MACE-MPA-0+D3(BJ) (machine-learned potential) gives Sn2ZrGeSi2N8 in Pm (remark: doubtful: the cell and its end members may not have kept one structure) an enthalpy of mixing ΔH_mix from the Pm end members Sn3GeSi2N8 and Zr3GeSi2N8 of 3.621 meV/atom.